{"compound": "Au", "system": "slab model of the (111) surface, ~9 Å thick, outermost Au replaced by Fe", "method": "GGA-PBEsol", "remark": "doubtful", "density of states within about 0.2 eV of the Fermi level [states/eV per atom]": 0.707}
{"compound": "(100) orthorhombic NiGe surface", "space_group": "Pnma", "system": "5.3 Å slab", "method": "GGA-PBEsol", "density of states within about 0.2 eV of the Fermi level [states/eV per atom]": 0.629}
{"compound": "RhCo intermetallic", "space_group": "Pmmn", "system": "(100) surface plane, 5.2 Å slab", "method": "DFT-LDA", "density of states within about 0.2 eV of the Fermi level [states/eV per atom]": 1.666, "spin polarisation near the Fermi level [%]": -4.05, "largest spin moment on one atom [μB]": 1.725}
{"compound": "PtAg3Cu4", "space_group": "R3m", "system": "(11-20) surface, 5.4 Å film", "method": "DFT-LDA", "density of states within about 0.2 eV of the Fermi level [states/eV per atom]": 0.357}
{"compound": "Au5Ag intermetallic", "system": "slab model of the (100) surface, thickness ≈ 14 Å, indexed as {111} in the underlying cubic cell, Pd substituted for the outermost Au", "method": "GGA-PBE", "remark": "doubtful", "density of states within about 0.2 eV of the Fermi level [states/eV per atom]": 0.555}
{"compound": "TiTaSi4 (titanium tantalum silicide)", "space_group": "F222", "system": "(110) surface plane, 8.3 Å slab", "method": "r2SCAN+rVV10", "density of states within about 0.2 eV of the Fermi level [states/eV per atom]": 0.502}
{"compound": "Nb2CN", "space_group": "P4/mmm", "method": "DFT-LDA", "density of states within about 0.2 eV of the Fermi level [states/eV per atom]": 0.415, "mean Fermi velocity [10⁵ m/s]": 8.315}
{"compound": "MoB2", "system": "(11-20) film, about 11 Å thick, with Cr for the outermost Mo", "method": "rev-vdW-DF2", "density of states within about 0.2 eV of the Fermi level [states/eV per atom]": 0.469, "spin polarisation near the Fermi level [%]": 3.36, "largest spin moment on one atom [μB]": 1.975}
{"compound": "TaMn2", "space_group": "P63/mmc", "system": "(10-10) surface, 4.1 Å film", "method": "GGA-PBEsol", "remark": "doubtful", "density of states within about 0.2 eV of the Fermi level [states/eV per atom]": 2.160}
{"compound": "MnCo3 intermetallic", "space_group": "Pmmm", "system": "(110) surface plane, 4.0 Å slab", "method": "r²SCAN", "remark": "doubtful: the cells may differ in a second way, such as a distortion that only some of them made, so their differences needn't come from the stated change", "density of states within about 0.2 eV of the Fermi level [states/eV per atom]": 1.084, "spin polarisation near the Fermi level [%]": -63.58, "largest spin moment on one atom [μB]": 3.959}
{"compound": "WMo", "space_group": "Cmmm", "system": "(010) surface, 4.4 Å film", "method": "GGA-PBEsol", "density of states within about 0.2 eV of the Fermi level [states/eV per atom]": 1.020}
{"compound": "D022 VAl3", "space_group": "I4/mmm", "method": "GGA-PBE", "remark": "doubtful", "density of states within about 0.2 eV of the Fermi level [states/eV per atom]": 0.210}